Simulation summary

- La3RuPt2In3 in Pnma, (230) surface: r2SCAN (remark: on (230), C next to La, H to La and Ru) E_FS(CH4 dissociation, adjacent fragments, r²SCAN) 0.22 eV
- tetragonal AlGa2Nb(112) in I-4m2, no. 119: r2SCAN (remark: on (112), C next to Ga and Nb, H to Al and Nb) E_FS(CH4 dissociation, adjacent fragments, r²SCAN) 0.25 eV
- LaBe2Ge2 in I4/mmm, (103) surface: r2SCAN (remark: on (103), C next to Be, H to Ge and La) E_FS(CH4 dissociation, adjacent fragments, r²SCAN) 0.48 eV
- triclinic Ga2Zn3IrNi6(001) in P1, no. 1: r2SCAN (remark: on the NiIrZnGa side of (001), C next to Ir, H to Ir and Ni) E_FS(CH4 dissociation, adjacent fragments, r²SCAN) -0.05 eV
- Ir2ZnB2 in I4/mmm, (103) surface: r2SCAN (remark: on (103), C next to B and Ir, H to Ir) E_FS(CH4 dissociation, adjacent fragments, r²SCAN) -0.06 eV
- cubic AgCu4Lu(111) in F-43m, no. 216: r2SCAN (remark: on the Lu side of (111), C next to Lu, H to Cu) E_FS(CH4 dissociation, adjacent fragments, r²SCAN) 0.19 eV
- rhombohedral Ta4InTe8(11-20) in R3m, no. 160: r2SCAN (remark: on (11−20), next to Ta) E_FS(CH4 dissociation, adjacent fragments, r²SCAN) 0.11 eV
- tetragonal MnThSi(001) in P4/nmm, no. 129: r2SCAN (remark: on (001), nearest to Th) E_FS(CH4 dissociation, adjacent fragments, r²SCAN) -0.47 eV